Calculated properties

Formula & Symmetry & System & Method & Remark & Result \\
\hline
Cs + Bi system (two neutral atoms in free space) & - & b = 0 trajectory on the lowest electronic state found, as a function of relative translational energy & scalar-relativistic PBE0 & not checked against measurements; lacks spin-orbit coupling, which matters here & distance of closest approach (at 1 eV) 2.572 Å; distance of closest approach (at 3 eV) 2.314 Å; distance of closest approach (at 10 eV) 2.007 Å; distance of closest approach (at 30 eV) 1.702 Å; distance of closest approach (at 100 eV) 1.358 Å \\
gaseous Al(C4H10NO)(tBu)2 (C4H10NO has SMILES CNCCC[O-]) & - & from the crystal with space group Pbcn, 8 formula units per primitive cell, hypothetical packing copied from the Ga analogue & rev-vdW-DF2 & - & dipole moment 5.45 D; mean Al-O bond length 1.755 Å; mean Al-C bond length 2.015 Å; mean Al-N bond length 2.068 Å \\
the gas-phase reaction Pd(allyl)(hfac) → Pd(hfac) + allyl & - & hfac: hexafluoroacetylacetonato & r²SCAN-D4//PBE0-D3(BJ) & not checked against measurements & bond dissociation enthalpy at 298 K 297.8 kJ/mol \\
monoclinic hafnium oxide & - & bismuth at the hafnium position (Bi_Hf), total magnetization (μB): 0 for q = +1, 1 for q = 0 & HISS + one-dimensional multiphonon theory with HSE06 coupling & one charge is never the lowest (negative U); the host also self-traps holes; other routes probably dominate; depends on where the coupling is taken; such values missed their lab check badly, and real capture can be far faster & direct multiphonon capture cross-section at 300 K (hole capture at charge 0) 1e-21 cm² \\
substitutional Au on the Ta site in amorphous Ta₂N & - & averaged over the different sites & DFT (r2SCAN) & not checked against measurements; a learned potential made the glass; only 2 sites gave a value; sites were chosen for an easy hop of the host's atom & barrier to hop into a neighbouring Ta vacancy 0.25 eV \\
Cl-doped Σ5 (210)[001] symmetric tilt grain boundary of bcc Mo & - & one impurity atom per 0.89 nm² & RPBE & only its sign in r2SCAN was checked against measurements & Rice-Wang change in the work of separation per solute atom (negative if embrittling) (solute left where the cleavage finds it) -3.95 eV \\
the gas-phase dissociative electron attachment e⁻ + WOCl → WO + Cl⁻ & - & - & r²SCAN-D4//ωB97X-D3(BJ) & not checked against measurements; a ground state's spin is unsure & thermochemical threshold energy at 0 K 1.40 eV \\
LiTaO3 & R3c & LiNbO3-type structure, in tension along [2-1-13], other stresses relaxed & RPBE & - & true tensile stress (at 1% tensile strain) 1.84 GPa; true tensile stress (at 2.5% tensile strain) 4.21 GPa; true tensile stress (at 3.8% tensile strain) 5.75 GPa; true tensile stress (at 4.4% tensile strain) 6.34 GPa; true tensile stress (at 5% tensile strain) 6.74 GPa; true tensile stress (at 6.2% tensile strain) 7.12 GPa \\
gaseous TaF5(OH2) & - & name: aquapentafluorotantalum & binary-encounter-Bethe (BEB) theory on Hartree-Fock orbitals with an ωB97M-V threshold & not checked against measurements; its ionization threshold is unsure; Hartree-Fock's electronic state may differ from DFT's & total electron-impact ionization cross section at 200 eV 9.30 Å²; total electron-impact ionization cross section at 500 eV 6.26 Å²; total electron-impact ionization cross section at 1000 eV 4.01 Å² \\
bare ruthenium(0001) & - & reaction AlMe3 → AlMe2* + Me* (AlMe3 = trimethylaluminium) at a full inhibitor layer of acetic acid (bound by AcOH → C2H3O2* + ½ H2; 7.6 per nm²), slab cell with a surface area of 1.57 nm² & r²SCAN+rVV10 & not checked against measurements; from a constrained structure, not a true saddle; the inhibitors move aside, over an unknown barrier & transition-state energy (relative to the separated reactants) 2.44 eV; activation barrier (from the adsorbed state) 3.27 eV \\
amorphous InGaZnO₄ & - & Ga atom (bonded to 4 O; 3.20 Å from the defect) at an O vacancy holding one H (charge +1; as H on metal; the missing O was bonded to 1 Ga and 2 Zn; nearest metals Ga at 1.7 Å, Zn at 2.2 Å, Zn at 2.3 Å, Ga at 3.2 Å and Ga at 3.4 Å) & DFT (r2SCAN) & not checked against measurements; a learned potential made the glass; without the cell's charged background, about 0.2 eV higher per unit of positive charge; with the core hole its sign may differ & initial-state Ga 1s binding-energy shift (relative to its element's mean in the defect-free film) 0.15 eV; initial-state Ga 1s binding-energy shift (relative to the same atom without the defect) -0.09 eV \\
gas-phase ligand exchange Cu(acac)2 + AlH(CH3)2 → CuH(acac) + Al(acac)(CH3)2 & - & acac: acetylacetonate & transition-state theory with Eckart tunneling on PW6B95-D3(BJ)//ωB97X-D3(BJ) & not checked against measurements; in ωB97M-V at 300 °C it's limited by collisions, so only an upper bound; overstated, as the saddle lies below the reactants & log10 of the rate constant in cm³ molecule⁻¹ s⁻¹ (100 °C, high-pressure limit) -9.5; log10 of the rate constant in cm³ molecule⁻¹ s⁻¹ (200 °C, high-pressure limit) -9.4; log10 of the rate constant in cm³ molecule⁻¹ s⁻¹ (300 °C, high-pressure limit) -9.4; log10 of the rate constant in cm³ molecule⁻¹ s⁻¹ (400 °C, high-pressure limit) -9.4 \\
3C-SiC & F-43m & vacancy of C next to a vacancy of Si, 3C polytype, charge 0, spin 1, about C3v symmetry, nucleus: Si with 4 C at 1.88 to 1.89 Å, 4.72 Å from the atom with the most spin, mean of 3 alike & r²SCAN on HSE06 geometries & the isotropic part lacks core polarization & isotropic ²⁹Si hyperfine coupling a 0.97 MHz; axial ²⁹Si hyperfine coupling b (A∥ = a + 2b) -0.08 MHz \\
Ir (iridium) & Fm3̄m & suspended (100)-oriented film, 0.96 nm in thickness,, thickness 5 ML, temperature 300 K, current direction [001] & PBEsol on rescaled r²SCAN geometries & not checked against measurements & ballistic conductance per width 21.6 G₀/nm; ballistic conductance per cross-sectional area 1.74 ×10¹⁵ S/m²; ratio to the bulk's ballistic conductance per area 0.847; ratio to the bulk's conductivity (at the same constant relaxation time) 0.703 \\
Ti + Cs system (two neutral atoms in free space) & - & b = 0 trajectory on the lowest electronic state found, as a function of relative translational energy & scalar-relativistic MP2 & not checked against measurements; less sure, as one determinant describes the pair poorly & distance of closest approach (at 1 eV) 2.542 Å \\
gas-phase dissociation InMe2F⁻ → InMeF + CH3⁻ & - & - & ωB97M-V//ωB97X-D3(BJ) & not checked against measurements & dissociation energy at 0 K 3.27 eV \\
amorphous ternary oxide containing indium and gallium in a mole ratio of 2 to 1 & - & O atom (bonded to 3 In and 1 Ga; 2.72 Å from the defect) at an O vacancy holding two H (charge 0; as two H on metals; the missing O was bonded to 4 In; nearest metals In at 2.1 Å, In at 2.2 Å, In at 2.6 Å, In at 2.6 Å and In at 3.5 Å) & DFT (r2SCAN) & not checked against measurements; a learned potential made the glass; with the core hole its sign may differ & initial-state O 1s binding-energy shift (relative to its element's mean in the defect-free film) 0.27 eV; initial-state O 1s binding-energy shift (relative to the same atom without the defect) 0.20 eV \\
WO₂(C₂H₅)Cl* dissociation to WO₂(C₂H₄)Cl* + H* at the (110) surface of tungsten & - & - & harmonic transition-state theory on rev-vdW-DF2 & this method missed its lab check on barriers & log10 of the forward rate constant in s⁻¹ (200 °C) 4.0; log10 of the forward rate constant in s⁻¹ (300 °C) 5.5; log10 of the forward rate constant in s⁻¹ (400 °C) 6.5; log10 of the backward rate constant in s⁻¹ (300 °C, per site at unit coverages) -1.9 \\
a CuInP2S6-type monolayer of CuInP2S6 at the transition state of uniform reversal with its dipole opposite to the polar form's & - & the polar form is taken with its dipole pointing up, in an applied vertical field D/ε0, positive upward, atoms held fixed & DFT (LDA) & not checked against measurements & energy relative to its polar form at -2 V/nm 201.13 meV per 10-atom cell; energy relative to its polar form at -1 V/nm 207.70 meV per 10-atom cell; energy relative to its polar form at -0.4 V/nm 211.72 meV per 10-atom cell; energy relative to its polar form at 0 V/nm 214.43 meV per 10-atom cell; energy relative to its polar form at 0.4 V/nm 217.17 meV per 10-atom cell; energy relative to its polar form at 1 V/nm 221.33 meV per 10-atom cell \\
surface reaction Zn(C₂H₅)(hfac)(ads) → Zn(C₂H₅)(ads) + hfac(ads) on Cu(111) & - & hfac: hexafluoroacetylacetonate & rev-vdW-DF2 & this method puts whole depositions too far uphill & reaction energy (each species adsorbed separately) 0.28 eV \\
gas-phase reaction Cu(nacnac)(NH3) → Cu(nacnac) + NH3 & - & nacnac: N,N'-dimethyl-2,4-pentanediiminato & a collision-limit estimate on ωB97M(2)//PBE0-D3(BJ) & not checked against measurements & log10 of an upper bound on the high-pressure rate constant in s⁻¹ (200 °C) 8.0; log10 of an upper bound on the high-pressure rate constant in s⁻¹ (300 °C) 9.5; log10 of an upper bound on the high-pressure rate constant in s⁻¹ (400 °C) 10.5 \\
β-ZrF₄ (100) facet & - & reaction Zr* + F* + Htfac(g) → Zr(tfac)* + HF(g) (tfac = trifluoroacetylacetonate) at a top Zr atom (originally bonded to 6 F), A = 1.54 nm² per surface cell & rev-vdW-DF2//r²SCAN+rVV10 & not checked against measurements & reaction energy of the ligand's uptake -0.61 eV \\
gas-phase reaction PH2I → PH2 + I & - & - & a collision-limit estimate on ωB97M-V//PBE0-D3(BJ) & not checked against measurements & log10 of an upper bound on the high-pressure rate constant in s⁻¹ (200 °C) -6.5; log10 of an upper bound on the high-pressure rate constant in s⁻¹ (300 °C) -2.6; log10 of an upper bound on the high-pressure rate constant in s⁻¹ (400 °C) 0.1 \\
elementary step Al(C₂H₅)Cl₂* → AlCl₂* + C₂H₅* on CoAl(110) with mixed Al/Co termination & - & - & harmonic transition-state theory on rev-vdW-DF2 & this method missed its lab check on barriers & log10 of the forward rate constant in s⁻¹ (200 °C) 7.6; log10 of the forward rate constant in s⁻¹ (300 °C) 8.3; log10 of the forward rate constant in s⁻¹ (400 °C) 8.8; log10 of the backward rate constant in s⁻¹ (300 °C, per site at unit coverages) 6.1; log10 of the reaction probability per collision from the gas (300 °C) 0.0 \\
Mo/TiN/Mo via interface, bcc (110) on both sides, with ≈15 Å of melt-quenched TiN & - & arithmetic mean of 3 small samples, bottom-up order, close-packed directions of the two crystals parallel & r²SCAN + Landauer transport & this method missed its lab check on sharp joins of pure metals; a learned potential made the glass & specific resistance 5.45 fΩ m² \\
amorphous 4:2:3 indium-gallium-zinc oxide & - & Zn atom (bonded to 4 O at 1.93 to 2.11 Å), no defects, quench #6 & HSE06 on r²SCAN geometries & such values missed their lab check; a learned potential made the glass & quadrupole coupling C_Q of ⁶⁷Zn 24.8 MHz \\
B + Cd system (two neutral atoms in free space) & - & ΔE = E_pair − ΣE_atom, lowest electronic state identified & scalar-relativistic ωB97M-V & not checked against measurements & interaction energy (0.4 Å apart) 948.2 eV; interaction energy (0.45 Å apart) 696.9 eV; interaction energy (0.5 Å apart) 526.8 eV; interaction energy (0.6 Å apart) 308.0 eV; interaction energy (0.7 Å apart) 178.9 eV; interaction energy (0.8 Å apart) 106.3 eV \\
a-Al₂O₃ (7.2 OH/nm²) & - & trimethylaluminium adsorbed, slab cell with a surface area of 1.11 nm² & r²SCAN+rVV10 & includes a surface proton's move; one patch of a glass that a learned potential made; the slab has a lower form & change in the cell's dipole moment on adsorption (positive if its positive end points outward) -0.42 e Å; zero-point correction to the adsorption energy 0.12 eV; harmonic entropy of adsorption (250 °C, 1 bar) -200 J/(mol K) \\
clean TiN(100) & - & reaction MoCl5 → MoCl4* + Cl* at a full inhibitor layer of butanethiol (bound by BuSH → C4H9S* + ½ H2; 5.6 per nm²), slab cell with a surface area of 1.78 nm² & r²SCAN+rVV10 & other bonds change too; the inhibitors move aside, over an unknown barrier; the reference layer relaxed to a lower form & reacting Mo-Cl distance at the transition state 3.17 Å; reacting Cl-Ti distance at the transition state 2.69 Å \\
gas-phase reaction Mo(CO)5(PF3) → Mo(CO)4(PF3) + CO & - & - & a collision-limit estimate on ωB97M-V//PBE0-D3(BJ) & not checked against measurements & log10 of an upper bound on the high-pressure rate constant in s⁻¹ (200 °C) 0.0; log10 of an upper bound on the high-pressure rate constant in s⁻¹ (300 °C) 3.0; log10 of an upper bound on the high-pressure rate constant in s⁻¹ (400 °C) 5.1 \\
BCl adsorbed on the Co (0001) facet & - & - & optB88-vdW//rev-vdW-DF2 & the same calculation in rev-vdW-DF2 missed its lab check & formation energy (against BH3(g), HCl(g) and H2(g)) -2.11 eV \\
wurtzite indium nitride & P6₃mc & gallium at the indium position (Ga_In), neutral charge state & HSE06 (partly with r²SCAN force constants) + T-matrix & not checked against measurements & resonant phonon-scattering frequency 5.0 THz \\